Computed values

DFT (r2SCAN) run on amorphous indium zinc oxide with an atomic In:Zn ratio of 1:1, In atom (with a share of the trapped electrons; neighbours O at 2.13, 2.18, 2.22, 2.25 and 2.62 Å; nearest metal Zn at 2.74 Å; 1.96 Å from the defect) at an O vacancy (charge 0; the missing O was bonded to 3 In and 1 Zn; nearest metals Zn at 1.6 Å, In at 2.0 Å, In at 2.0 Å, In at 2.9 Å and In at 3.1 Å) (remark: such values missed their lab check, which had only other elements; a learned potential made the glass) finished: quadrupole coupling C_Q of ¹¹⁵In = 246 MHz, field-gradient asymmetry η = 0.69
DFT (r2SCAN) run on amorphous indium zinc oxide with an atomic In:Zn ratio of 2:1, In atom (neighbours O at 2.07, 2.07, 2.08, 2.09 and 2.18 Å; nearest metal Zn at 3.22 Å; 2.63 Å from the defect) at interstitial H (charge +1; as a hydroxyl; nearest metals Zn at 2.4 Å, In at 2.6 Å, In at 2.7 Å, In at 2.7 Å and Zn at 3.0 Å) (remark: not checked against measurements; a learned potential made the glass; includes a lasting rearrangement of the glass; without the cell's charged background, about 0.2 eV higher per unit of positive charge; with the core hole its sign may differ) finished: initial-state In 1s binding-energy shift (relative to its element's mean in the defect-free film) = -0.23 eV, initial-state In 1s binding-energy shift (relative to the same atom without the defect) = 0.27 eV
RPBE//rev-vdW-DF2 run on adsorbed cyclo[C(CH3)(SiCl2)CHCHCHCH] → adsorbed methylcyclopentadienyl + adsorbed SiCl2 on HfSi(210), Si-terminated, axes b < c < a (remark: not checked against measurements) finished: reaction energy (each species adsorbed separately) = -0.79 eV
hybrid DFT (HSE06) run on near-interface V_O, SiO2 on the polar faces of Al0.25Ga0.75N, amorphous SiO2 on Al0.25Ga0.75N(0001) (metal polarity), interface 1, 1.4 Å into the SiO2, site with 1 bonds to Ga and 2 to Si (remark: one site in one model; includes a wider rearrangement of the stack; not converged with the cell's size; this method missed its lab check) finished: effective correlation energy U (charge -1) = -0.82 eV
hybrid DFT (HSE06) run on monoclinic ZrO2 (P21/c, No. 14), point defect Co_{Zr}, charge -1, spin 2, about C1 symmetry, nucleus: O with 1 Co at 2.01 Å and 2 Zr at 2.03 to 2.04 Å, 2.01 Å from the atom with the most spin finished: principal ¹⁷O hyperfine value (smallest in size) = -7.71 MHz, principal ¹⁷O hyperfine value (middle in size) = -9.64 MHz, principal ¹⁷O hyperfine value (largest in size) = -26.4 MHz, core-polarization part of the isotropic ¹⁷O hyperfine coupling = 5.02 MHz
r²SCAN with semicore states run on non-crystalline In–Ga–Zn oxide with [In]:[Ga]:[Zn] = 1:4:1, O atom (bonded to 2 Ga and 1 Zn at 1.77 to 1.95 Å), pristine structure from quench run 6 (remark: such values missed their lab check; a learned potential made the glass) finished: quadrupole coupling C_Q of ¹⁷O = 4.05 MHz
HSE06 on r²SCAN+rVV10 geometries run on wz-ZnO with Ce and compensating vacancies on 4.17% and 4.17% of the cation lattice sites, respectively, fully relaxed, one Zn44Ce2O48 SQS, lowest unconstrained polarization switching pathway found for 48 f.u. finished: computed band gap (at the transition state) = 2.68 eV
TASK on r²SCAN geometries run on zirconium-doped P6₃mc GaN with 1.39% substitution on the gallium sublattice (6.1×10²⁰ dopant atoms/cm³), without spin-orbit coupling, periodic arrangement of neutral dopant atoms, undoped bulk r2SCAN cell dimensions (remark: the same calculation in HSE06 missed its lab check) finished: computed change in the band gap (undoped host with as many electrons in jellium) = -0.024 eV, rise of the absorption edge (undoped host with as many electrons in jellium) = 1.050 eV, optical effective mass (undoped host with as many electrons in jellium) = 0.362 m_e, unscreened plasma energy (undoped host with as many electrons in jellium) = 1.53 eV
DFT-PBEsol run on hydroxylated (-111) surface of monoclinic HfO2 with 2.3 terminal OH/nm² and 2.3 bridging OH/nm², band of the bend of OH bonded to two Hf (the highest in wavenumber of 4 such; one mode per cell) at the reacting site after the step O-H* + SiCl4 → O-SiCl3* + HCl, A_cell = 1.3 nm² (remark: not checked against measurements; the product may have lower forms) finished: infrared intensity (per cell, field normal to the surface) = 1.3 km/mol
harmonic transition-state theory on r²SCAN+rVV10//rev-vdW-DF2 run on reaction Co(CH2CHCH2)(CO)3* → Co(CO)3* + CH2CHCH2* on the Co/Si termination of CoSi(100) precovered by I at 5.1 per nm², lateral cell area: 1.56 nm² (remark: the same calculation in rev-vdW-DF2 missed its lab check on clean surfaces' barriers; the slab's lower magnetic state isn't used; may be too fast, as any rise to the separated fragments isn't counted) finished: log10 of the forward rate constant in s⁻¹ (200 °C) = 2.1, log10 of the forward rate constant in s⁻¹ (300 °C) = 3.6, log10 of the forward rate constant in s⁻¹ (400 °C) = 4.6
r²SCAN+rVV10 run on (OH + H)/AlN(10-10) (1 OH per top Al site, 1 H per top N site), etch step *Al + *NH + HCl(g) + H2O(g) → *Al-Cl + *NH-H + H2O(g) (HCl splitting its H-Cl bond over Al and NH, with H2O as the proton's relay), 0.93 nm² slab model (remark: not checked against measurements; a better way to the gas may need less; a higher saddle may lie on the way; a lower path may exist; the saddle covers only a later part of the step; the surface is metastable, as it has a lower form) finished: overall barrier (largest rise from any state to a later one, desorption included) = 2.68 eV
HSE06 on r²SCAN geometries run on Ga2O3 in the amorphous phase, O atom (bonded to 3 Ga; 3.49 Å from the defect) at an O vacancy (charge 0; the missing O was bonded to 3 Ga; nearest metals Ga at 1.4 Å, Ga at 1.8 Å, Ga at 2.2 Å, Ga at 2.8 Å and Ga at 3.0 Å) (remark: such values missed their lab check; a learned potential made the glass) finished: quadrupole coupling C_Q of ¹⁷O = 5.60 MHz
r²SCAN+rVV10 run on TiO2:Mg,Sb (rutile, 1 Mg_Ti + 2 Sb_Ti in 16 f.u.), energetically most favorable arrangement found, stress-free monoclinic cell (Cm), referred to ideal rutile axes with a ≤ b (remark: not checked against measurements; the rutile cell can't hold a distortion that may lower it; functionals disagree on whether it's polar; its symmetry isn't settled; undoped rutile TiO2 comes out much too soft; includes local shifts around the defects) finished: mean polar displacement of Ti along a = 0.012 Å, mean polar displacement of Ti along b = 0.012 Å, mean polar displacement of Ti along c = 0.000 Å
hybrid DFT (HSE06) run on an O vacancy with added F near the interface of HfO2 on Si(001), 2.7 Å into the amorphous HfO2 from interface 1, the upper (001) face of Si against HfO2 (remark: one site in one model; shallow levels aren't counted; a nearby site is lower; a lower state of another sort isn't counted) finished: stable charge across the gap of Si = 1 e
DFT (r2SCAN) run on near-interfacial V_Si center in a Si4O5N2-on-Si(001) stack, distance from interface 1 into the Si: 1.0 Å (remark: one site in one model; one charge is only metastable; its rebonding leaves an atom further out short of a bond; the same calculation in HSE06 missed its lab check) finished: transition level above valence band of Si (+2/+1) = -0.28 eV
LAK on r²SCAN geometries run on non-crystalline In–Ga–Zn oxide with [In]:[Ga]:[Zn] = 1:2:1, O atom (bonded to 2 In and 1 Ga; 3.48 Å from the defect) at interstitial H (charge -1; as H on metal; nearest metals Zn at 1.6 Å, Zn at 1.8 Å, Zn at 2.9 Å, In at 3.3 Å and Ga at 3.5 Å) (remark: such values missed their lab check; a learned potential made the glass; usually not the lowest form at this charge; includes a lasting rearrangement of the glass) finished: quadrupole coupling C_Q of ¹⁷O = 4.98 MHz
rev-vdW-DF2 run on SiH4* → SiH3* + H* on Ni-precovered, Si-terminated NiSi2(111) (15.6 Ni/nm²), lateral cell area: 1.15 nm² (remark: this method missed its lab check on clean surfaces' barriers; it binds differently on the clean surface) finished: energy of the transition state less that on the clean surface, both relative to the gas = -2.09 eV
HSE06 on r²SCAN+rVV10 geometries run on anatase TiO2 with 1 Er for Ti and 1 Ta for Ti in 16 formula units, lowest arrangement found, stress-free (remark: the same calculation in r2SCAN+rVV10 missed its lab check; the rutile cell can't hold a distortion that may lower it; the frozen 4f shell biases this method; these methods wrongly put other TiO2 phases below rutile) finished: energy relative to the rutile phase = -85.4 meV per formula unit
DFT (r2SCAN) run on bixbyite In2O3, Al_{In}–Si_{In} pair, charge +1, C1 symmetry, local vibrational mode: the 2nd highest of 8 found about its light atoms, mainly a stretch of O-Si (remark: the structure may be metastable in r2SCAN; the defect has a further local mode, which wasn't calculated) finished: share of the mode's kinetic energy (on an O 1.69 Å from the defect's Si) = 0.58, share of the mode's kinetic energy (on the defect's Si) = 0.22, share of the mode's kinetic energy (on an O 1.70 Å from the defect's Si) = 0.08, share of the mode's kinetic energy (on an O 1.67 Å from the defect's Si) = 0.07, angle of the motion from a ⟨110⟩ direction (for the defect's Si) = 9 degrees
DFT-PBEsol run on W-substituted BaTiO3 perovskite (1 W replacing Ti, 1 Ba vacancy, 8-f.u. cell), lowest-energy arrangement among those sampled, no residual stress, space group R3m, pseudocubic axes a ≤ b ≤ c, single domain, 0 K, constant-strain conditions (remark: the same calculation in r2SCAN+rVV10 missed its lab check; the cell is polar, so this may be a frozen ferroelectric's response) finished: mean static permittivity = 108, static permittivity along a = 108, static permittivity along b = 108, static permittivity along c = 108
r²SCAN+rVV10 run on (Mg, Hf) co-doped layered hexagonal AlN with 16.7% Mg and 16.7% Hf on the cation sites, layers held flat, in-plane lattice fixed to that of wurtzite (0001) at -2% biaxial strain, one Al32Mg8Hf8N48 special quasirandom structure finished: effective coordination number of Al = 3.3, mean bond length of Al = 1.802 Å, effective coordination number of Mg = 3.6, mean bond length of Mg = 1.943 Å, effective coordination number of Hf = 4.1, mean bond length of Hf = 2.001 Å
r²SCAN-D4/SMD//B3LYP-D4 run on aqueous oxidation of the Si-Sb bond of Si(OH)3-SbH2 (a cluster model of antimony-doped silicon) by peracetic acid, 3 further explicit waters, etchant at 1 mol/L, a third alternative to the lowest path found, multistep oxidation (remark: this method missed its lab check; rough, as a constrained structure stands in for a saddle) finished: Gibbs energy barrier at 25 °C (largest rise from the reactants or any minimum reached first) = 38.5 kJ/mol
rev-vdW-DF2 run on RuHCl(CO)3 adsorbed on Al/Ru-terminated RuAl(110) finished: shortest bond from adsorbate Ru to surface Al = 2.58 Å, shortest bond from adsorbate Ru to surface Ru = 2.71 Å, shortest bond from adsorbate C to surface Ru = 2.00 Å, shortest bond from adsorbate C to surface Al = 2.33 Å, shortest bond from adsorbate O to surface Ru = 2.24 Å, shortest bond from adsorbate Cl to surface Ru = 2.51 Å
r²SCAN+rVV10 run on GeO2 glass, reaction Ge-O + HCl → Ge-Cl + H-O of one molecule with one Ge-O bond, reaction product at one 1.75 Å bond chosen for a low-energy saddle point, where the attacked Ge had 4 O neighbours and the leaving O had 2 Ge, its other bond lying at 128° to this one (remark: a learned potential made the glass) finished: distance from the attacked Ge to the leaving O = 3.68 Å, distance from the attacked Ge to the molecule's Cl = 2.09 Å, distance from the molecule's Cl to the transferred H = 4.08 Å, distance from the leaving O to the transferred H = 0.97 Å